Simulation summary

Crystal	Space group	Case	Theory	Remark	Energy relative to the I-4 order [meV/atom]
orthorhombic MgAg<sub>2</sub>GeSe<sub>4</sub>	#40	-	PBEsol+D3	doubtful: it includes the strain energy of another functional's geometry	8.156
triclinic Cd<sub>2</sub>SnGeP<sub>4</sub>	#1	-	SG4	-	48.26
orthorhombic ordered MgSe0.25S0.25Te0.5	Ama2	-	hybrid DFT (HSE06)	-	20.48
monoclinic SiGeS<sub>4</sub>	#5	-	hybrid DFT (HSE06)	-	3.119
triclinic Ga<sub>2</sub>Sn<sub>4</sub>BiAs	#1	-	hybrid DFT (HSE06)	doubtful: it includes the strain energy of another functional's geometry	9.932
orthorhombic HgZnSn<sub>2</sub>Sb<sub>4</sub>	#40	-	vdW-DF-cx	doubtful: it includes the strain energy of another functional's geometry	21.68
triclinic NaLiInGaS<sub>4</sub>	#1	-	DFT-PBEsol	-	71.37
InGa2AlSb4	Ama2	-	DFT (LDA)	-	8.249
orthorhombic Ag2 Al1 Te4 Zn1	Ama2, #40	-	OFR2	doubtful: it includes the strain energy of another functional's geometry	10.69
orthorhombic CuHg<sub>2</sub>GaSe<sub>4</sub>	#39	-	DFT-PBEsol	-	6.168
orthorhombic Ag<sub>2</sub>InAsS<sub>4</sub>	#40	-	AM05	doubtful: it includes the strain energy of another functional's geometry	-11.42
Cu2SnSiP4	Ama2	-	N12	doubtful: it includes the strain energy of another functional's geometry	12.63
Cd4SeSPo2	Fmm2	-	PET-MAD-S 1.6 (machine-learned potential)	-	13.69
orthorhombic Ag<sub>2</sub>CuAsSe<sub>4</sub>	#39	-	DFT (r2SCAN)	doubtful: it includes the strain energy of another functional's geometry	58.78
orthorhombic CdSnZn<sub>2</sub>Te<sub>4</sub>	#39	-	AM05	doubtful: it includes the strain energy of another functional's geometry	2.884
orthorhombic CaMgPb<sub>2</sub>P<sub>4</sub>	#40	-	SCAN+rVV10	doubtful: it includes the strain energy of another functional's geometry	57.43
orthorhombic LiAgIn<sub>2</sub>Se<sub>4</sub>	#39	-	sX-LDA	doubtful: it includes the strain energy of another functional's geometry	44.95
Ag2CuNTe4	I-42m	-	DFT (LDA)	doubtful: it includes the strain energy of another functional's geometry	48.55
InGaAlTe4	P-421m	P-4 order with 33% unlike pairs	HSEsol	doubtful: it includes the strain energy of another functional's geometry	9.217
monoclinic AgLiWO<sub>4</sub>	#5	C2 order	DFT (LDA)	doubtful: it includes the strain energy of another functional's geometry	232.7
orthorhombic CuHg<sub>2</sub>GaS<sub>4</sub>	#40	-	DFT (LDA)	doubtful: it includes the strain energy of another functional's geometry	15.02
orthorhombic Ag<sub>2</sub>ZnCl<sub>4</sub>	#42	-	DFT-PBEsol	-	0.182
LiCuAlGaSe4	Aem2	-	DFT-PBEsol	-	-0.696
orthorhombic Cu<sub>2</sub>InBSe<sub>4</sub>	#42	-	WC	doubtful: it includes the strain energy of another functional's geometry	-5.896
Al4Si2SeS	P1	-	r2SCAN+D3(BJ)	doubtful: it includes the strain energy of another functional's geometry	44.18
orthorhombic SnGe<sub>2</sub>C<sub>4</sub>Si	#39	-	PET-OMAD-S (machine-learned potential)	-	4.157
orthorhombic Ge1 Li2 S4 Zn1	Ama2, #40	-	BEEF-vdW	doubtful: it includes the strain energy of another functional's geometry	10.95
monoclinic SnGeSi<sub>6</sub>	#5	C2 order	DFT (LDA)	doubtful: it includes the strain energy of another functional's geometry	-1.545
orthorhombic Cd<sub>2</sub>SnSiAs<sub>4</sub>	#40	-	vdW-DF3-opt2	doubtful: it includes the strain energy of another functional's geometry	32.43
monoclinic AgCdSbS<sub>4</sub>	#5	C2 order	hybrid DFT (HSE06)	-	196.9